First-principles data

Formula; Symmetry; System; Method; Remark; Barrier for electrons from rutile TiO2 by G0W0 [eV]; Barrier for holes from rutile TiO2 by G0W0 [eV]; Limiting barrier from rutile TiO2 by G0W0 [eV]
LiTm2PS2; P-3m1, trigonal; (01-12) surface plane, against: TiO2; band alignment in G0W0 (on r2SCAN's bands); 4f levels left out; 1.06; -2.82; -2.82